{"formula": "monoclinic hafnium(IV) oxide", "sg": "#14", "case": "Te on the O site (Te_O), 4-fold Hf-coordinated O site, mean distance 2.20 Å, total magnetic moment 0 μB for q = +6 and 1 μB for q = +5", "xc": "r²SCAN", "remark": "it has rearranged away from the named sites; one charge is never the lowest (negative U); an unsure charge correction", "mass-weighted structural difference ΔQ = (Σ mi ΔR_i²)^½ between charge states +6 and +5 [amu^½ Å]": 6.87, "largest atom displacement on changing charge state, +6/+5 [Å]": 0.95}
{"formula": "β-trisilicon tetranitride", "case": "Si interstitial (Siᵢ), N↑ − N↓ equivalent to 0 μB at q = 0 and 1 μB at q = -1", "xc": "DD-r2SCAN", "remark": "the spin is unsure", "mass-weighted structural difference ΔQ = (Σ mi ΔR_i²)^½ between charge states 0 and -1 [amu^½ Å]": 4.00, "largest atom displacement on changing charge state, 0/-1 [Å]": 0.65}
{"formula": "germanium (Ge)", "case": "substitutional Mo (Mo_Ge), N↑ − N↓ equivalent to 2 μB at q = 0 and 1 μB at q = -1", "xc": "HISS", "remark": "the spin is unsure", "mass-weighted structural difference ΔQ = (Σ mi ΔR_i²)^½ between charge states 0 and -1 [amu^½ Å]": 1.08, "largest atom displacement on changing charge state, 0/-1 [Å]": 0.04}
{"formula": "elemental silicon (Si)", "case": "substitutional Al complexed with a single vacancy (Al_Si–V_Si), N↑ − N↓ equivalent to 1 μB at q = 0 and 2 μB at q = -1", "xc": "DD-r2SCAN", "remark": "the spin is unsure", "mass-weighted structural difference ΔQ = (Σ mi ΔR_i²)^½ between charge states 0 and -1 [amu^½ Å]": 1.18, "largest atom displacement on changing charge state, 0/-1 [Å]": 0.12}
{"formula": "H_i near the a-Al₂O₃/a-InGa₃Zn₂O₈ interface", "case": "site in a-InGa₃Zn₂O₈ at 6.4 Å from interface no. 1, bound to 1 O in the +1 state and to 2 Zn in the -1 state", "xc": "HSE", "remark": "one site in one model; one charge is only metastable; the glass itself may hold the carrier; this method missed its lab check; includes rebonding", "mass-weighted atomic displacement on charge capture or emission, ΔQ (+1/-1) [amu^½ Å]": 12.2}
{"formula": "InGaZnO4", "sg": "P2/m", "case": "interstitial F next to interstitial H, with its cations ordered, net spin 1 μB at charge +1 and 0 μB at charge 0", "xc": "HSE", "remark": "the same atoms are lower as another defect", "mass-weighted structural difference ΔQ = (Σ mi ΔR_i²)^½ between charge states +1 and 0 [amu^½ Å]": 3.59, "largest atom displacement on changing charge state, +1/0 [Å]": 0.28}
{"formula": "4H-carborundum", "case": "Ca on the Si site (Ca_Si), quasi-cubic Si site, spin moment 1 μB in charge state +1 and 2 μB in charge state 0", "xc": "HISS", "remark": "the spin is unsure; may be a broken-symmetry spin state", "mass-weighted structural difference ΔQ = (Σ mi ΔR_i²)^½ between charge states +1 and 0 [amu^½ Å]": 1.18, "largest atom displacement on changing charge state, +1/0 [Å]": 0.12}
{"formula": "cubic carbon (C)", "sg": "#227", "case": "substitutional Os (Os_C), N↑ − N↓ equivalent to 1 μB at q = +1 and 0 μB at q = 0", "xc": "HSE", "mass-weighted structural difference ΔQ = (Σ mi ΔR_i²)^½ between charge states +1 and 0 [amu^½ Å]": 0.21, "largest atom displacement on changing charge state, +1/0 [Å]": 0.01}
{"formula": "β-Ga2O3", "sg": "C2/m", "case": "As on O's site, on the O site with 3 Ga neighbours at a mean 1.87 Å, net spin 1 μB at charge +2 and 0 μB at charge +1, in a metastable form at charge +2", "xc": "HISS", "remark": "one charge is never the lowest (negative U)", "mass-weighted structural difference ΔQ = (Σ mi ΔR_i²)^½ between charge states +2 and +1 [amu^½ Å]": 2.97, "largest atom displacement on changing charge state, +2/+1 [Å]": 0.15}
{"formula": "low quartz (silicon(IV) oxide)", "case": "O interstitial (Oᵢ), total magnetization (μB): 1 for q = +1, 0 for q = 0, metastable minimum for q = +1", "xc": "HSE", "mass-weighted structural difference ΔQ = (Σ mi ΔR_i²)^½ between charge states +1 and 0 [amu^½ Å]": 2.99, "largest atom displacement on changing charge state, +1/0 [Å]": 0.36}
{"formula": "wurtzite GaN", "sg": "P63mc", "case": "B on Ga's site next to a vacancy of Ga, net spin 3 μB at charge 0 and 2 μB at charge -1, in a metastable form at charge -1", "xc": "HISS", "remark": "the spin is unsure", "mass-weighted structural difference ΔQ = (Σ mi ΔR_i²)^½ between charge states 0 and -1 [amu^½ Å]": 1.81, "largest atom displacement on changing charge state, 0/-1 [Å]": 0.12}
{"formula": "α-aluminum(III) oxide", "case": "Au in an interstitial position (Auᵢ), total magnetization (μB): 0 for q = +3, 1 for q = +2, metastable minimum for q = +2", "xc": "DD-r2SCAN", "remark": "the same atoms are lower as another defect", "mass-weighted structural difference ΔQ = (Σ mi ΔR_i²)^½ between charge states +3 and +2 [amu^½ Å]": 4.43, "largest atom displacement on changing charge state, +3/+2 [Å]": 0.63}